Simulation summary

crystal & symmetry & case & functional & remark & substitution energy [eV] \\
\hline
GaInO$_{3}$ & No. 8 & As$_{\mathrm{O}}$ defect (next to 2 Ga), 1 out of 18 & r2SCAN meta-GGA & - & 5.20 \\
SnSi2Ge3 & I-4m2 & Sb substituting for Sn, 1 in 5 & PET-OMat-S (machine-learned potential) & - & 0.30 \\
ZnLi$_{2}$Si$_{3}$ & No. 8 & As$_{\mathrm{Si}}$ defect (next to 6 Li, 1 Si and 3 Zn), 1 out of 12 & WC & doubtful: it includes the strain energy of another functional's geometry & -0.47 \\
cubic Laves phase Fe$_{2}$Hf & - & Cu$_{\mathrm{Fe}}$ defect, 1 out of 16 & r2SCAN meta-GGA & doubtful: it includes the strain energy of another functional's geometry & 0.90 \\
LaAgZnAs2 & P3m1 & Au substituting for Ag, 1 in 6 & GGA-PBEsol & - & -0.03 \\
ordered MoS$_{0.75}$Se$_{1.25}$ & No. 156 & Sb$_{\mathrm{S}}$ defect (site 3 of 3), 1 out of 9 & PBE+D3(BJ) & - & 2.21 \\
ordered Ta$_{0.25}$Nb$_{0.75}$N & No. 187 & substitutional vanadium on the Nb site (site 2 of 2), 1 out of 12 & GGA-PBE & - & 0.33 \\
TiZrPb$_{2}$O$_{6}$ & No. 99 & F$_{\mathrm{O}}$ defect (next to 1 Zr), 1 out of 24 & SevenNet-l3i5 (machine-learned potential) & - & -0.90 \\
In3As2Sb & Pm & Se substituting for Sb (site 1 of 2), 1 in 4 & PET-OMAD-S (machine-learned potential) & - & -0.76 \\
ordered Ge$_{0.25}$Si$_{0.75}$ & No. 115 & Sb$_{\mathrm{Ge}}$ defect, 1 out of 8 & GGA-PBEsol & - & 0.87 \\
Se & No. 221 & I$_{\mathrm{Se}}$ defect, 1 out of 64 & GGA-PBEsol & doubtful & 0.38 \\
θ-Al$_{2}$O$_{3}$ & No. 12 & Ga$_{\mathrm{Al}}$ defect (4-fold site), 1 out of 12 & GGA-PBE & - & 2.92 \\
2H-MoTe2 & P63/mmc & Fe substituting for Mo, under +2% of biaxial strain in the (0001) plane, 1 in 8 & PET-OMat-S (machine-learned potential) & doubtful: it includes the strain energy of another functional's geometry & 1.36 \\
ordered Sn$_{0.125}$Ge$_{0.75}$Si$_{0.125}$ & No. 156 & Al$_{\mathrm{Sn}}$ defect, 1 out of 4 & GGA-PBE & doubtful: it includes the strain energy of another functional's geometry & -0.33 \\
PtSnHfSe$_{6}$ & No. 156 & Ti$_{\mathrm{Sn}}$ defect, 1 out of 4 & GGA-PBEsol & doubtful: it includes the strain energy of another functional's geometry & -2.09 \\
Al$_{5}$InN$_{6}$ & No. 8 & Pb$_{\mathrm{Al}}$ defect (site 4 of 5), 1 out of 10 & r2SCAN meta-GGA & doubtful: it includes the strain energy of another functional's geometry & 6.12 \\